Calculated properties

Within DFT (r2SCAN), monoclinic Sc2Sn2O7 [C2/m] is found to have an E_form of -2.61 eV per atom.
LuRhF6 [R-3] was studied in hybrid DFT (HSE06) (remark: doubtful: it relaxed to a cell whose proportions differ from the given one's by over 8%), where its E_form equals -3.02 eV per atom.
tetragonal Sc4In2N [I4/mmm] was studied in SOGGA, where its E_form equals -0.86 eV per atom.
ZnTlAlSe2STe [P1] was studied in DFT (PBEsol), where its E_form equals -0.50 eV per atom.